Calculated properties

Task: estimate the r²SCAN result for AlSiSr (P63/mmc).
Answer: calculated electronic band gap 0.00 eV
Measurements on AlSiSr (phase not stated) find a band gap of 0 eV (a metal, no gap).